{"formula": "bilayer of MoSiGeN4 (N-Ge-N-Mo-N-Si-N from the bottom) on MoSiGeN4 (N-Si-N-Mo-N-Ge-N from the bottom) in AbBcBbA BcCaCcB stacking", "case": "sites labeled bottom to top, uppercase for anions and lowercase for cations", "xc": "optB86b-vdW", "remark": "not checked against measurements", "interlayer spacing between the facing atomic planes [Å]": 2.872, "electrostatic potential step (vacuum above minus below) [mV]": 83.6, "interlayer shear mode of rigid layers [cm-1]": 16.7, "interlayer breathing mode of rigid layers [cm-1]": 29.8, "mean electrostatic potential at the upper layer's atoms minus the lower's [mV]": 82.4}